Formula & Case & Functional & Remark & Result \\
\hline
BCl3 adsorbed on chlorinated α-Al2O3(0001), with 5.1 terminal Cl and 5.1 bridging OH per nm² & coverage 0.73 per nm², intact & HSE06-D3//r²SCAN+rVV10 & not checked against measurements & Ead (negative values indicate attraction to the surface) -0.27 eV \\
diamond(100)-(2×1), with one H on each dimer atom & etch step (*C)CH3 → *CH + CH2(g) (CH2 leaving; once the site has reacted with 2 H2), 1.01 nm² cell & r²SCAN+rVV10 & this method missed its lab check on desorption; may include the relief of strain in an etched pit & reaction energy to separated products 2.35 eV \\
β-Si3N4(0001) covered with NH2 (6.0 nm⁻²) and NH (6.0 nm⁻²) & band of the rock of CH3 bonded to N (the highest in wavenumber of 3 such; 2 modes per cell) at the reacting site after the step N-H* + HfCp(NMe2)3 → N-Hf(C5H5)(NMe2)2* + HNMe2, A_cell = 1.5 nm² & r²SCAN+rVV10 & such values missed their lab check in r2SCAN+rVV10; the product may have lower forms & harmonic band position averaged over modes with intensities as weights 1265 cm-1 \\
interstitial O near the interface of amorphous La2O3 on amorphous SiO2 & 4.4 Å into the amorphous La2O3 from interface 1, bonded to 2 La + 1 Si at charge +2, bonded to 2 La + 1 Si at charge -2, Fermi level at the VBM of amorphous La2O3, against O2 molecules & r²SCAN & one site in one model; includes a wider rearrangement of the stack; the defect moves or rebonds away from this site; not converged with the cell's size; its depth differs with its charge; not checked against measurements & formation energy, charge state +1 -0.51 eV \\